First-principles data

formula	space group	functional	remark	top optical phonon [cm⁻¹]
Pb4SnS2Se3	#166	SevenNet-0 (machine-learned potential)	without LO-TO splitting	197